First-principles data

reaction Al(CH3CH(CH2)CH3)3Br* + ZrBr3* → Al(CH3CH(CH2)CH3)2Br* + Zr(CH3CH(CH2)CH3)Br3* on Al-terminated D023-ZrAl3(110) by optB88-vdW//rev-vdW-DF2 (remark: the same calculation in rev-vdW-DF2 missed its lab check) -> energy barrier measured from the isolated adsorbed reactants 0.65 eV
reaction Rh(cod)(Cp)* + O* → Rh(cod)* + cyclo[CH(O)CHCHCHCH]* on Rh(100), cod: 1,5-cyclooctadiene by optB88-vdW//rev-vdW-DF2 (remark: the same calculation in rev-vdW-DF2 missed its lab check; the path may rise further; the barrier may be too low, as DFT didn't follow the whole path; only an estimate, as no saddle converged) -> energy barrier measured from the isolated adsorbed reactants 0.58 eV